First-principles data

amorphous InGaZnO4, mean spectrum of 8 random O atoms, defect-free, quenched sample 2, 1 eV broadening, energy scale calibrated to ZnO's measured peak / r2SCAN with a full core hole (remark: such values missed their lab check; a learned potential made the glass) / onset of the O K-edge absorption (where the cross-section reaches 0.25 Mb) 531.83 eV / centroid of the O K-edge absorption (over 528 to 548 eV) 538.34 eV / peak energy of the O K-edge absorption (1st of 2 peaks) 533.5 eV / peak energy of the O K-edge absorption (2nd of 2 peaks) 537.6 eV